Computed values

Compound, Case, Functional, Remark, Result
reaction (Cp)* → cyclo[CCHCHCHCH]* + H* on Si-terminated CoSi2(111) precovered with 2.0 Co(Cp) per nm², supercell area of 1.49 nm², RPBE//rev-vdW-DF2, not checked against measurements, reaction energy (each species adsorbed separately) 0.00 eV
surface reaction MoOCl4(ads) + Al(ads) → MoOCl3(ads) + AlCl(ads) on Mo(110), -, rev-vdW-DF2, this method puts whole depositions too far uphill, reaction energy (each species adsorbed separately) -0.70 eV
non-crystalline SiO2, "reaction Si-O + CH3OH → Si-OCH3 + H-O of one molecule with one Si-O bond, one bond selected for low E_TS, r = 1.63 Å, CN(attacked Si) = 4 O, CN(leaving O) = 2 Si, θ(Si–O–Si) = 125°", r²SCAN on r²SCAN+rVV10 geometries, the same calculation in r2SCAN+rVV10 missed its lab check on reaction energies; a learned potential made the glass, "reaction energy (from the free gas and the empty glass, negative if favourable) -0.40 eV"
decomposition of chemisorbed or physisorbed SiHCl2 to surface-bound SiCl2 and H on Ni/Si-terminated NiSi(111), -, r²SCAN+rVV10//rev-vdW-DF2, not checked against measurements, reaction energy (each species adsorbed separately) -0.65 eV